r2SCAN gives a neutral Ti vacancy in TiRhCu4 (F-43m) (24-atom cell) an average nearest-neighbor outward relaxation at the defect site of 0.016 Å and a maximum host-atom displacement Δr$_{max}$ of 0.113 Å.
PET-OMat-S+D3(BJ) (machine-learned potential) gives the (010) face of MgVO$_{3}$ (Cmcm, #63) (slab thickness = 15.2 Å) a surface energy γ of 0.99 J m-2.
r2SCAN gives PtAl$_{4}$Si (R$\bar{3}$m, #166) a cell parameter a of 4.226 Å, a c of 20.37 Å, a density ρ of 5.235 g/cc, a nearest-neighbor distance averaged over all atoms of 2.517 Å and a minimum interatomic distance of 2.467 Å.
r2SCAN+SOC gives IrPt (P4/nmm, #129) a volume of 14.8 Å³/atom.
AM05 gives Hf$_{4}$NbMoC$_{5}$N (P1, #1) a mean density of states in a window of roughly ±0.4 eV centred on E$_{F}$ of 0.397 states/eV per atom.
MS0 gives a neutral As vacancy (3-fold site) in As3Se2 (R-3m) (35-atom cell, As-rich) (remark: doubtful: it includes the strain energy of another functional's geometry) a formation enthalpy of 0.31 eV.
HSE06 predicts that a neutral Li vacancy (V$_{Li}$) in Cs$_{2}$Li$_{2}$ThSe$_{4}$ (C2/m, #12) (27-atom supercell, referenced to the pure elements) (remark: doubtful: it includes the strain energy of another functional's geometry) has a formation enthalpy of 3.67 eV.
HSE06 gives the (10$\bar{1}$0) face of Sn$_{2}$NiF$_{6}$ (P$\bar{3}$, #147) (slab thickness = 5.1 Å) a VBM depth below vacuum of 6.89 eV.